Calculated properties

Task: estimate the rev-vdW-DF2 result for orthorhombic NbTi<sub>3</sub>C<sub>4</sub> (space group No. 47).
Answer: density of states within about 0.2 eV of the Fermi energy 0.259 states/eV per atom

Task: estimate the r2SCAN+SOC result for orthorhombic Zr<sub>4</sub>CN<sub>3</sub> (space group No. 47).
Answer: density of states within about 0.2 eV of the Fermi energy 0.310 states/eV per atom

Q: What does GGA-PBEsol give for tetragonal ReFe<sub>2</sub>Ni (space group No. 123) (at 2.5 GPa) (remark: doubtful: it relaxed to a cell whose proportions differ from the given one's by over 8%)?
A: The density of states within about 0.2 eV of the Fermi energy is 0.996 states/eV per atom, the ⟨v<sub>F</sub>⟩ is 2.642 10⁵ m/s, the spin polarization around the Fermi energy is 15.53 % and the largest local magnetic moment (spin contribution) is 0.612 Bohr magnetons.

Q: What does AM05 give for rhombohedral CrMo<sub>4</sub> (space group No. 166)?
A: The density of states within about 0.2 eV of the Fermi energy is 0.675 states/eV per atom.

Q: What does r2SCAN+SOC give for orthorhombic ZrCu<sub>2</sub>Ni<sub>2</sub>Ga (space group No. 44) ((001) biaxial strain, ε = +0.5%)?
A: The density of states within about 0.2 eV of the Fermi energy is 0.696 states/eV per atom.

Q: What does r2SCAN+rVV10 give for tetragonal TaCoIr<sub>2</sub> (space group No. 119)?
A: The density of states within about 0.2 eV of the Fermi energy is 0.822 states/eV per atom and the ⟨v<sub>F</sub>⟩ is 2.738 10⁵ m/s.

Q: What does LDA give for Al3Ge (space group Pm-3m)?
A: The density of states within about 0.2 eV of the Fermi energy is 0.425 states/eV per atom.

Task: estimate the rev-vdW-DF2 result for HfTi2Te6 (space group P-31m) (-3% biaxial strain in the (0001) plane).
Answer: density of states within about 0.2 eV of the Fermi energy 0.500 states/eV per atom